At the HSE06-D3(BJ)//r²SCAN+rVV10 with a CCSD(T) cluster correction level, the etch step (*O)3SiF + H(g) → (*O)2SiHF + *O• (H• breaking the Si-O back bond, from the Si side) on low-cristobalite SiO₂(101) surface with 4.9 F per 100 Å² (simulation cell of 1.63 nm²) (remark: not checked against measurements) shows an adsorption energy of the pre-reaction complex (negative if exothermic) of -0.03 eV.